uncharged 180° domain wall in an SnS-type monolayer of Pb2STe (Pb and S above, Pb and Te below), started on a row with a lower metal, two walls per 10 cells
functional: LDA
remark: not checked against measurements; the wall may be at a saddle, and functionals differ widely
wall energy (negative if stripes are preferred): 13.68 meV/Å
wall width (from the steepest gradient between rows): 6.0 Å
peak polar displacement between the walls as a share of the uniform layer's: 1